crystal & space group & system & method & remark & result \\
\hline
fluorinated m-HfO$_{2}$($\bar{1}$11) at a coverage of 18.3 F atoms nm⁻² & - & P atom (bonded to 3 H, and to Hf of the surface) of intact adsorbed PH3, surface concentration Γ = 0.76 nm⁻² & PBEsol ΔSCF on r²SCAN+rVV10 geometries & not checked against measurements; the surface is metastable, as it has a lower form; a bond of the surface opens & P 2p3/2 CLS relative to P coordinated to 3 H in an isolated PH$_{3}$ molecule 0.35 eV \\
SiO$_{2}$ film on (1$\bar{1}$00)-oriented 4H-SiC & - & O atom (bonded to 2 Si at 1.56 to 1.70 Å with an angle of 166°; 2.4 Å from the defect's centre; 3.8 Å into the amorphous SiO2 from the interface) at an O vacancy (charge +2; 2.6 Å into the amorphous SiO2 from the interface) in a stack & HSE & one small model of the interface & O IAO charge (ground state) -0.88 e \\
low-cristobalite SiO$_{2}$ (101) facet terminated by single silanols at 4.9/nm² & - & O atom (in C5H15N2O3Sn; bonded to 2 O) of the adsorbed product of the step O-SnMe(NMe2)2* + O3 → O-Sn(NMe2)2(OOOMe)* (earlier: SnMe(NMe2)3 binds at O-H and loses NMe2 as HNMe2), surface concentration Γ = 0.61 nm⁻² & HSE06 ΔSCF on r²SCAN+rVV10 geometries & not checked against measurements; the product may have lower forms; less sure, as electrons probably drifted into a level that the hole pulls down & ΔE$_{B}$(O 1s) vs. gaseous O$_{3}$ (O bonded to 2 O) -6.76 eV \\
polar orthorhombic Pca2_1 phase of ZrO$_{2}$ with 12.5% of its cations replaced by Al clustered on neighbouring sites and 3.12% of its O sites vacant for charge compensation & - & fully relaxed Zr$_{28}$Al$_{4}$O$_{62}$ supercell & r²SCAN & not checked against measurements & a-axis length 5.265 Å; cell length b 5.023 Å; unit-cell edge c 5.063 Å \\
gas-phase oxidative addition of CH4 to IrCl3 to form IrH(CH3)Cl3 & - & - & ωB97X-D3(BJ) & a species has a lower, rearranged form & entropy of reaction at 298 K and 1 bar -145.8 J/(mol K); zero-point energy correction to the reaction enthalpy 1.3 kJ/mol \\
YAG (Y$_{3}$Al$_{5}$O$_{12}$) & Ia$\bar{3}$d & Au$_\text{Al}$ center, Wyckoff position 24d, 4-fold coordinated by O, mean distance 1.77 Å, chemical potentials at the lowest formation energy: Δμ(Au) = 0 eV, Δμ(Al) = -6.85 eV (referenced to the elements) & r²SCAN with HSE06 band edges & not converged with the cell's size; an unsure finite-size correction; not checked against measurements & formation energy in the +3 charge state with the Fermi level at the valence band maximum 1.26 eV \\
bare W(110) & - & C atom (bonded to 2 H and 2 C; C-C 1.52 Å) of intact adsorbed BuNH2, coverage 0.88 per nm² & PBEsol ΔSCF on r²SCAN+rVV10 geometries & not checked against measurements & core-level C 1s binding-energy shift (relative to C bonded to 2 H and 2 C in gaseous BuNH2, 1.52 and 1.52 Å from its heavy neighbours, after adding the adsorbate-free surface's work function) -0.72 eV \\
amorphous HfO2 on amorphous InGaZnO4 & - & Hf atom (bonded to 6 O at 1.99 to 2.23 Å; 5.5 Å from the defect's centre; 1.0 Å into the amorphous HfO2 from the interface) at a Ga vacancy with added 2 H (charge -1; 4.0 Å into the amorphous InGaZnO4 from the interface) in a stack & HSE & one small model of the interface; includes a wider rearrangement of the stack; the passivant doesn't stay bonded at the defect & Hf IAO charge (ground state) 1.54 e \\
Sn substituted for one Si atom 5.4 Å below the Si-terminated C49-TiSi$_{2}$(021) surface & - & setting with a < c < b & r²SCAN+rVV10 on rescaled rev-vdW-DF2 geometries & the same calculation in rev-vdW-DF2 missed its lab check on pure metals; the real surface would probably be partly covered by its own adatoms & ΔE$_{sub}$ for host + α-Sn(s) → Sn-substituted host + Si(s) 1.59 eV \\
aqueous-phase oxidation of the Ge-Ge bond of Ge(OH)$_{3}$-GeH$_{3}$ (Ge cluster model) by H$_{2}$O$_{2}$ + NH$_{3}$ & - & +3 explicit H2O, [preassociated etchant] = 1 M, stepwise oxidation & ωB97M-V/SMD//B3LYP-D4 & this method missed its lab check; probably too high, as this functional overestimates saddles with a long O-O bond & electronic energy of the second transition state relative to the separated reactants (Ge-O forms, Ge-Ge breaks, O-O breaks and 2 H transfers) 33.5 kJ/mol \\
ZrN & Fm$\bar{3}$m & sheared along [1$\bar{1}$0] on (111), cell otherwise free to relax & r²SCAN & - & bond distance r_Zr–N (bond with the largest elongation, shear strain 0%) 2.293 Å; bond distance r_Zr–N (bond with the largest elongation, shear strain 1.4%) 2.304 Å; bond distance r_Zr–N (bond with the largest elongation, shear strain 3.5%) 2.321 Å; bond distance r_Zr–N (bond with the largest elongation, shear strain 7%) 2.351 Å; bond distance r_Zr–N (bond with the largest elongation, shear strain 10.5%) 2.384 Å; bond distance r_Zr–N (bond with the largest elongation, shear strain 14%) 2.420 Å \\
capacitor stack at 0 V (film: wurtzite ZnO (0001), both electrodes: Re (0001)) & - & thickness 8 cation planes, hcp Re electrodes strained to the film's lattice, monodomain & RPBE on r²SCAN+rVV10 geometries & the same calculation in r2SCAN+rVV10 missed its lab check; an interface reacted; a band edge is near the Fermi level in r2SCAN+rVV10, so carriers may spill into the film; includes any change in the interface's bonding & change in the interfacial barrier E$_{C}$ − E$_{F}$ on ferroelectric switching (P away from minus toward the electrode) -0.77 eV \\
Mo/o-HfO$_{2}$/Mo stack in short circuit ((001)-oriented Pca2_1 film, (110)-oriented metal) & - & 8 cation planes thick, bcc Mo strained to fit the film, abrupt single-domain model, polarization counted from cubic fluorite, with 1/2 H added for each outermost cation at its top interface, polarized toward the top interface & r²SCAN+rVV10 & not checked against measurements & zero-field P$_{z}$ of the mid-film structure (cubic fluorite reference) 56.9 μC cm⁻²; D (mid-film) 57.7 μC cm⁻²; out-of-plane strain at the film center relative to bulk with the same in-plane lattice parameters -0.2 %; bulk ⟨Δz⟩ (mean out-of-plane polar cation–anion offset) 0.29 Å \\
arsenic vacancy (V_As) close to the interface of gallium-terminated GaAs(001) with Al$_{2}$O$_{3}$ & - & 1.7 Å into the GaAs from interface 1, the upper cation-terminated (001) face of GaAs against Al2O3, at a site bonded to 4 Ga, Fermi level at the VBM of GaAs, against grey As & HSE & one site in one model; the defect moves or rebonds away from this site; includes a wider rearrangement of the stack; not converged with the cell's size; not checked against measurements & ΔH$_{f}$ (q = +3) 2.74 eV; ΔH$_{f}$ (q = +2) 2.31 eV \\
crystalline BP (F-43m) containing 6.25 Sn_B impurities per hundred B sites (2.7×10²¹ cm⁻³) & - & neutral dopants in a periodic supercell, undoped r2SCAN lattice parameters, without SOC & r²SCAN & not checked against measurements & root-mean-square matrix element for electron scattering by dopants, multiplied by the cell volume, at wavevector transfer 1.39 Å⁻¹ and 0.10 eV from the band edge 94 eV Å³ \\
Si-O bond-breaking step in wet etching of low-k OSG (modeled by the Si(CH$_{3}$)(OH)$_{2}$-OSiH$_{3}$ cluster) by H$_{3}$PO$_{4}$ plus H$_{3}$O⁺ in water & - & with 3 extra water molecules treated explicitly, 1 mol L⁻¹ preassembled etchant, via an associative pathway & ωB97M-V/SMD//B3LYP-D4 & this method missed its lab check & gas-phase ΔE$_{el}$ part of the activation Gibbs energy at 25 °C 16.3 kJ/mol; implicit solvation term in ΔG‡ (25 °C) -8.4 kJ/mol; ΔZPVE term in ΔG‡ (25 °C) 13.2 kJ/mol; thermal correction to ΔH‡ at 25 °C (ZPE not included) -5.1 kJ/mol \\